When gaseous Pt(CO)4⁻ (doublet, in loosely held pieces, anion of: tetracarbonylplatinum) is calculated with ωB97X-D3(BJ), the net atomic charge of platinum in the Hirshfeld scheme is -0.04 e and the Hirshfeld spin density on Pt is 0.20. We ran ωB97X-D3(BJ) on gaseous PtO(OH)2⁺ (doublet, cation of: dihydroxooxoplatinum) and found that its net atomic charge of platinum in the Hirshfeld scheme is 0.92 e, its Hirshfeld charge of the lone O atom attached to the central Pt atom is -0.03 e, its net Hirshfeld charge per coordinated OH group is 0.05 e, its Hirshfeld spin density on Pt is 0.31, its Hirshfeld atomic spin population of the lone oxygen atom on the central platinum is 0.73 and its Hirshfeld spin density on each hydroxide ligand is -0.02.